* monoclinic ZrO2 (P21/c), N on O's site next to a vacancy of O, charge +1, on the O site with 3 Zr at 2.05 to 2.16 Å and the O site with 4 Zr at 2.15 to 2.27 Å: r²SCAN net atomic charge from Bader analysis for one Zr atom 5.1 Å from the center of the defect 2.67 e, net atomic charge from Bader analysis for one O atom 5.2 Å from the center of the defect -1.35 e